Calculated properties

compound & symmetry & case & method & remark & result & measured \\
\hline
M'-type lutetium orthotantalate & - & - & DFT (r2SCAN) & - & avg. NN distance at the Lu site (8 neighbors) 2.341 angstrom & - \\
perovskite-type LaRh$_{3}$B & - & [001] axis strained uniaxially by +2.25% & revPBE & - & density of electronic states g(E) within roughly 0.2 eV on either side of the Fermi level 0.790 states/eV per atom; strain energy 5.179 meV atom⁻¹; stress along the uniaxial loading direction (positive for tension) 4.508 GPa & - \\
PtNiS$_{2}$ & Pmmm, orthorhombic & (001) in-plane biaxial strain of +3% & DFT-PBE & doubtful & density of electronic states g(E) within roughly 0.2 eV on either side of the Fermi level 0.130 states/eV per atom; mean magnitude of the group velocity on the Fermi surface 2.171 10⁵ m/s & - \\
CuZn$_{2}$CdO$_{4}$ & Pm, monoclinic & - & DFT-PBEsol & - & volume 12.7 Å^3/atom & - \\
AuGaO$_{2}$ & P3m1, trigonal & at the lattice parameters of AgGaO$_{2}$ & DFT-PBE & - & calculated band gap E$_{g}$ 0.00 eV & - \\
tetragonal ZrTaGe₂ & P4/mmm & - & MACE-MPA-0 (machine-learned potential) & - & incompressibility 134 GPa & - \\
manganese metal & Fm-3m, cubic & pressurized to 8 GPa & DFT-PBE & doubtful & lattice parameter a 3.478 angstrom; D$_{calc}$ 8.677 g/cm³; nearest-neighbor distance averaged over all atoms 2.459 angstrom; shortest Mn–neighbor distance in the first coordination shell 2.459 angstrom; maximum first-shell bond length around manganese 2.459 angstrom; volumetric strain -2.611 % & Mn (I-43m) at ambient pressure: density = 7.43 g/cm³ \\
In3Ga2AlP6 & Cm & +2% uniaxial strain along [100], other dimensions held & DFT (r2SCAN) & - & m$_{e}$* 0.12 m_e & - \\
bismuth scandium oxide & Pnma, orthorhombic & [100] axis strained uniaxially by -1.5% & DFT-PBEsol & - & lattice parameter a 5.754 angstrom; unit-cell edge length b 8.036 angstrom; cell parameter along the c axis 5.567 angstrom; D$_{calc}$ 7.790 g/cm³; nearest-neighbor distance averaged over all atoms 2.135 angstrom; shortest Sc–neighbor distance in the first coordination shell 2.101 angstrom & - \\
Cu2InGaO4 & P-3m1 & +1% uniaxial strain along [0001] & DFT (LDA) & - & calculated band gap E$_{g}$ 0.43 eV & - \\
ordered GeZr$_{0.5}$Ti$_{0.5}$O$_{3}$ & P4mm, tetragonal & - & revTPSS & doubtful: it includes the strain energy of another functional's geometry & enthalpy of formation -2.21 eV atom⁻¹ & - \\
ordered Ta$_{0.25}$Nb$_{0.75}$ & Pm-3n, cubic & at the lattice parameters of TaMo$_{3}$ & MACE-MPA-0 (machine-learned potential) & without LO-TO splitting & highest optical phonon frequency at Γ 322 cm^-1 & - \\
TiPdSi2 & Pmn21 & -3% biaxial strain in the (001) plane & DFT-PBE & - & density of electronic states g(E) within roughly 0.2 eV on either side of the Fermi level 0.424 states/eV per atom; strain energy 21.83 meV atom⁻¹; mean biaxial stress (tension positive) -8.190 GPa & - \\
Co$_{2}$PdNi & P2$_{1}$/m, monoclinic & - & WC & - & density of electronic states g(E) within roughly 0.2 eV on either side of the Fermi level 1.103 states/eV per atom; degree of spin polarisation around E$_{F}$ -71.97 %; highest spin moment of any atom 1.806 Bohr magnetons & - \\
LiMnAs & P4/nmm, tetragonal & - & DFT-PBEsol & - & Debye temperature from elastic constants 342.1 K & - \\
Ba$_{3}$ZrTi$_{2}$O$_{9}$ & P4mm, tetragonal & (001) in-plane biaxial strain of +2.25% & rigid-ion Morse (force field) & - & volume 13.9 Å^3/atom & - \\
BaSrZrPbO6 & F-43m & - & LAK & - & volume 15.4 Å^3/atom & - \\
CaLa$_{4}$CdSe$_{8}$ & I-4, tetragonal & - & hybrid DFT (HSE06) & - & calculated band gap E$_{g}$ 2.16 eV & - \\
Mn$_{3}$ReO$_{6}$ & P-1, triclinic & - & PBE+U & - & calculated band gap on the k-point mesh, which may exceed the true gap (0 if below 0.1 eV) 0.00 eV & - \\
PbCdSnH2 & P3m1 & - & vdW-DF-cx & - & enthalpy of formation 0.24 eV atom⁻¹ & - \\
Pb2HfTiO6 & Imm2 & - & DFT-PBEsol & - & volume 13.2 Å^3/atom & - \\
ordered Sn$_{0.75}$Si$_{0.25}$O$_{2}$ & R-3, rhombohedral & - & PBE0 & - & calculated direct band gap 3.792 eV & - \\
Sr2ZrNbO6 & P4/mmm & at 12 GPa & DFT-PBEsol & - & density of electronic states g(E) within roughly 0.2 eV on either side of the Fermi level 0.192 states/eV per atom & - \\
Pb$_{2}$ZnO$_{3}$ & C2/m, monoclinic & at the lattice parameters of Sn$_{2}$ZnO$_{3}$ & PBEsol+D3(BJ) & - & harmonic mean of the directional hole effective masses 0.916 m_e & - \\
InAuPdSb & F-43m, cubic & - & DFT-PBE & - & volume 21.1 Å^3/atom & - \\
Cu$_{2}$PtO$_{2}$ & C2/c, monoclinic & - & DFT-PBEsol & - & density of electronic states g(E) within roughly 0.2 eV on either side of the Fermi level 0.520 states/eV per atom & - \\
Si2CN4 & Aea2 & -1.2% biaxial strain in the (001) plane & GFN1-xTB (tight binding) & - & volume 14.1 Å^3/atom & - \\
ordered MoSe$_{0.75}$S$_{1.25}$ & Cm, monoclinic & - & GFN1-xTB (tight binding) & doubtful: it relaxed to a cell whose proportions differ from the given one's by over 8% & volume 18.7 Å^3/atom & - \\
ordered SnS$_{0.5}$Se$_{0.5}$ & - & ultrathin sheet & hybrid DFT (HSE06) & - & electron affinity (EA) 3.09 eV & - \\
WTiSSe$_{3}$ & P3m1, trigonal & (0001) in-plane biaxial strain of +1% & DFT (LDA) & - & density of electronic states g(E) within roughly 0.2 eV on either side of the Fermi level 0.222 states/eV per atom; strain energy 2.590 meV atom⁻¹; mean biaxial stress (tension positive) 2.106 GPa & - \\
CuSn$_{2}$SbF$_{8}$ & P4mm, tetragonal & - & rev-vdW-DF2 & - & enthalpy of formation -2.03 eV atom⁻¹ & - \\
Al$_{3}$P$_{2}$As & P3m1, trigonal & (0001) in-plane biaxial strain of +0.8% & DFT (LDA) & - & volume 21.1 Å^3/atom & - \\